formula & space group & system & method & result \\
\hline
Ni$_{2}$PtAg$_{3}$Bi$_{6}$ & R$\bar{3}$ & - & r2SCAN meta-GGA & atomic volume 23.3 Å³ per atom \\
PbB$_{2}$Se$_{3}$S & C2 & - & WC & atomic volume 20.8 Å³ per atom \\
TaMoAsP & Imm2 & - & PET-OMat-S (machine-learned potential) & atomic volume 16.1 Å³ per atom \\
CdSb$_{2}$ & I4$_{1}$22 & (110) plane strained biaxially by -1.5% & r2SCAN meta-GGA & lattice parameter a 8.688 Å; lattice parameter c 4.997 Å; D$_{calc}$ 6.270 g/cm3; average nearest-neighbor distance 2.847 Å; minimum distance from Cd to its nearest neighbors 2.886 Å; maximum distance from Cd to its first-shell neighbors 2.901 Å \\